Na2LiRhH6 (sodium lithium rhodium hydride) in No. 164, (0001) in-plane biaxial strain of +0.8% by HSE06 => calculated band gap 4.0 eV
V6PtAl in Pm-3 by HSE06 => lowest optical phonon at the zone centre (negative if imaginary) 150.0 cm⁻¹
F2IK in No. 194, (10-10) in-plane biaxial strain of +3% by WC => energy relative to the unstrained cell 4.694 meV/atom, mean in-plane stress, positive in tension 0.908 GPa
YVN2 (yttrium vanadium nitride) in No. 166, in the YTaN2 lattice by r2SCAN+SOC => density of states within about 0.2 eV of the Fermi level 0.573 states/eV per atom, mean Fermi velocity 2.569 10⁵ m/s